DFT results

At the LDA level, a (11-20) slab of WMoN₂ [P6₃/mmc] (4.2 Å thin film) shows a calculated band gap of 0.00 eV.

According to r²SCAN, the (10-10) surface of AcN [P63mc] (14.7 Å film) has an IP of 1.80 eV.

According to PBE, a (100) slab of Ga₂NP [Pmn2₁] (5.2 Å thin film) has a calculated lowest direct bandgap of 1.603 eV.

According to HSE06@PBE, a (0001) slab of CaMg₂Sb₂ [P-3m1] (7.5 Å thin film) has a calculated lowest direct bandgap of 2.280 eV.

At the PBE level, the (11-20) surface of InAlN2 [P3m1] (6.6 Å film) shows a calculated lowest direct bandgap of 1.225 eV. Experiment gives Al0.5In0.5N (alloy, wurtzite, P63mc) an optical gap of 2.56 eV (film, sputtered on sapphire, degenerate n-type 10^20-10^21 cm-3, Burstein-Moss shifted).

At the rigid-ion Morse (force field) level, a (001) slab of B1 zinc(II) oxide (4.3 Å thin film) shows a surface energy σ of 0.99 J/m2.

At the PBE level, Ni at the Co position in YCoGa₅ [P4/mmm] (substitution level 1/4) shows a DOS within ~0.4 eV of E_F of 0.367 states/eV per atom.

According to r²SCAN, a (110) film of MgO (about 8 Å thick) has an IP of 5.69 eV.